Calculated properties

According to HSE06-D3(BJ)//r²SCAN+rVV10, the reaction Al* + 3 F* + NH3(g) → Al vacancy + AlF3(NH3)(g) at a top Al atom (originally bonded to 5 F) on (11-20) facet of α-AlF3 (1.39 nm² cell) (remark: not checked against measurements) has an overall reaction energy per removed atom of 2.09 eV.